When C14H15ClN2OPd [P-1] is calculated with r2SCAN+rVV10, the electron mass (at 3° from b) is 2.4 m_e, the electron mass (at 14° from [10−1]) is 22 m_e and the electron mass (at 22° from the normal to the bc plane) is 41 m_e. We ran r2SCAN+U on TaMoO4 [Cmmm] and found that its gap slope with pressure is -18.0 meV/GPa, its theoretical gap slope with log volume is 4.02 eV, its theoretical least direct gap slope with log volume is 3.71 eV, its log moment slope with log volume is 0.27 and its hydrostatic bulk modulus is 223 GPa. When ordered In0.25Ga0.75Sb [P-43m] is calculated with r2SCAN+rVV10, the gap slope with pressure is 103 meV/GPa, the theoretical gap slope with log volume is -5.44 eV, the theoretical least direct gap slope with log volume is -5.44 eV and the hydrostatic bulk modulus is 52.8 GPa. When RbCu2MoBr8 [P-1] is calculated with r2SCAN+U+rVV10, the distance to the next valence band of its spin is 0.01 eV. We ran r2SCAN on YNi4Pd8 [I4/mmm] and found that its resistivity times mean free path along worst axis is 17.5 ×10⁻¹⁶ Ω m² and its spin polarisation of current is 25 %. We ran r2SCAN on Sr2Au4Ga3Sb [P-4m2] and found that its mean Bader basin volume (Sr) is 19.3 Å³, its mean Bader basin volume (Au) is 27.2 Å³, its mean Bader basin volume (Ga) is 17.3 Å³ and its mean Bader basin volume (Sb) is 26.1 Å³. We ran r2SCAN+rVV10 on Tl2UO2(TeO3)2 [P21/c] and found that its nearest neighbours (Te–O) is 1.85 Å, its nearest neighbours (U–O) is 1.85 Å and its nearest neighbours (Tl–O) is 2.42 Å. We ran HSE06 on K2Cd2IrO6 [C2/m] and found that its theoretical band gap is 1.60 eV. We ran r2SCAN on La2Rh4ZnSb3 [P-4m2] (remark: metallic, and in good metals electrons carry most of the heat) and found that its bulk over shear modulus is 3.87, its longitudinal sound speed is 4.32 km/s, its transverse sound speed is 1.89 km/s, its mean sound speed is 2.14 km/s, its Debye temperature is 231 K and its minimum lattice thermal conductivity is 0.59 W/(m K). We ran r2SCAN on La2InSn9 [P4/mmm] and found that its states at Fermi level with spin-orbit coupling is 0.44 per eV per atom. When FrTiCl3 [C2/m] is calculated with r2SCAN+U+rVV10, the bulk modulus is 20 GPa. When LaNiRhSi2 [P4/nmm] is calculated with r2SCAN, the resistivity times mean free path along worst axis is 64.6 ×10⁻¹⁶ Ω m². When zinc-blende AlP is calculated with r2SCAN, the mean Bader basin volume (Al) is 6.3 Å³ and the mean Bader basin volume (P) is 34.8 Å³. We ran r2SCAN on Cu3NiCr8S16 [R3m] and found that its states at the Fermi level is 0.36 per eV per atom. We ran r2SCAN on BaCa2Al2Ge2 [Immm] and found that its interband ε2 (3 eV) is 14 and its interband ε2 (5 eV) is 5.8. We ran r2SCAN shifted to the HSE06 gap on Ga3Am(BO3)4 [C2] and found that its refractive index at 589 nm (at 57° from a) is 1.73, its refractive index at 589 nm (nearly perpendicular to the ac plane) is 1.79 and its refractive index at 589 nm (at 33° from c) is 1.79.